Compound, Space group, experiment, Theory, Shear modulus of elasticity [GPa], Young's modulus (Y) [GPa]
Cu(NO3)2, #14, -, r2SCAN+U+rVV10, 15, 39
CsBaTaO4, #129, -, r2SCAN+rVV10, 49, 123
TaPd10Cu4, I4/m, -, DFT-r2SCAN, 60, 162
RbHf7Nb2N10, #166, -, DFT-r2SCAN, 128, 323
Sc3V6C8, #162, -, DFT-r2SCAN, 168, 396
Zn8TeSe4S3, P3m1, -, DFT-r2SCAN, 30, 79
AgTaO3, #148, -, DFT-r2SCAN, 15.9, 45.4
Cd15Zn16AlPTe31, #8, -, DFT-r2SCAN, 19, 50
Ca7Mn8BTe8O48, #1, -, r2SCAN+U, 54, 138
LuAg3Sb2S6, #146, -, r2SCAN+rVV10, 10, 27
LiPd2Sn, #225, -, DFT-r2SCAN, 29, 80
Ta6In3C4, R3m, -, DFT-r2SCAN, 69, 182
CuTh2Nb3O12, #15, -, DFT-r2SCAN, 48, 126
KDySiO4, #62, -, DFT-r2SCAN, 50, 131
Mg3SnTe2I4, #166, -, r2SCAN+rVV10, 13, 32
Tb2Sc2SnSiO, C2/m, -, DFT-r2SCAN, 57, 141
YCu3O4, #223, -, DFT-r2SCAN, 52, 143
Ba3OTe2, #62, -, r2SCAN+rVV10, 18, 45
As2Se3, #18, "As2Se3 (amorphous): shear modulus 6.87 GPa (glass, listed for glass transition range); As2Se3 (amorphous, glass): Young's modulus 18.3 GPa", r2SCAN+D4, 8, 20
Nd2Ir2O7, Fd-3m, -, DFT-r2SCAN, 72, 194
CdI2-type ZrTe2, -, -, r2SCAN+rVV10, 20, 49
Sc2NbGaC2, P63/mmc, -, DFT-r2SCAN, 97, 237
Ca2Hg3CdO6, #193, -, DFT-r2SCAN, 15, 41
BaGaC3, #191, -, r2SCAN+rVV10, 49, 126
BaNiAs2O7, #2, -, r2SCAN+U, 32, 79
Li2Mg2W2O9, #158, -, DFT-r2SCAN, 58, 149
GeO2, R-3, "GeO2 (amorphous): Young's modulus 43.1 GPa; GeO2 (tetragonal, P42/mnm): shear modulus 150 GPa", DFT-r2SCAN, 13, 30
CuNiVO4, #74, -, r2SCAN+rVV10, 50, 138
TiTc2Al, #225, -, DFT-r2SCAN, 64, 175
BaGeF6, #166, -, DFT-r2SCAN, 27, 71
KNa3Al4Te6, #12, -, DFT-r2SCAN, 14, 36
YZrAl, #139, -, DFT-r2SCAN, 37, 94